{"compound": "tetragonal GeP", "space_group": "I4mm", "system": "neutral P interstitial, 32-atom cell, P-rich", "method": "LDA", "remark": "doubtful: it includes the strain energy of another functional's geometry", "formation energy [eV]": 1.91}